Computed values

With PBEsol, we obtain for CoRuSi4 in P4/mmm (remark: doubtful: the cell and its end members may not have kept one structure) a mixing energy relative to CoSi2 and RuSi2 in the Fm-3m structure of -10.88 meV/atom.